With PBEsol ΔSCF on r²SCAN+rVV10 geometries, we obtain for an O atom (in C4H10O3P; bonded to P, and to Ti of the surface; one of 2 alike) of reacted BuPO3H2 (split into C4H10O3P (on Ti) and H (on Ti)) on clean (100)-oriented TiN surface (coverage 0.56 × 10¹⁴ cm⁻²) (remark: not checked against measurements; other products may be lower) a core-level O 1s binding-energy shift (relative to O bonded to P in gaseous BuPO3H2, after adding the adsorbate-free surface's work function) of -2.44 eV.